DFT results

1. trigonal ordered Cd0.5Zn0.5O (space group P3m1): PBEsol lattice parameter a 3.385 angstrom, lattice parameter c 16.87 angstrom, crystal density 6.242 g cm⁻³, ⟨dNN⟩ 2.048 angstrom, minimum distance from Zn to its nearest neighbors 1.943 angstrom, longest Zn bond length in the first coordination shell 2.033 angstrom
2. hexagonal NbSSe (space group P-6m2), -1.5% uniaxial strain along [0001]: PBE+D3(BJ) lattice parameter a 3.364 angstrom, lattice parameter c 23.34 angstrom, crystal density 5.923 g cm⁻³, ⟨dNN⟩ 2.516 angstrom, minimum distance from Nb to its nearest neighbors 2.461 angstrom, longest Nb bond length in the first coordination shell 2.593 angstrom
3. Cu2GaAlO4 (space group P-3m1), +0.5% uniaxial strain along [11-20]: PBEsol lattice parameter a 2.913 angstrom, lattice parameter c 11.36 angstrom, crystal density 5.708 g cm⁻³, ⟨dNN⟩ 1.874 angstrom, minimum distance from O to its nearest neighbors 1.848 angstrom, longest O bond length in the first coordination shell 1.978 angstrom
4. NdFeO3 (space group Pm-3m), at 20 GPa: PBEsol (remark: not the ground state) lattice parameter a 3.663 angstrom, crystal density 8.379 g cm⁻³, ⟨dNN⟩ 1.983 angstrom [expt.: NdFeO3 (orthorhombic, Pnma) at ambient pressure: density 7.01 g/cm³]